DFT results

rev-vdW-DF2 gives Pt_Mo–H_ad complex in free-standing monolayer 2H-MoS<sub>2</sub> (remark: not checked against measurements) a binding energy of the complex (isolated defects minus complex) for neutral pair from neutral constituents of 2.23 eV.

DFT (r2SCAN) gives theta-phase CuAl<sub>2</sub>, (112)[1-10] symmetric tilt GB, Ti on Al site (one solute atom per 0.83 nm²) (remark: not checked against measurements) an impurity segregation energy at the most favourable site with respect to a substitutional lattice site in bulk CuAl<sub>2</sub> (negative = exothermic) of -0.44 eV.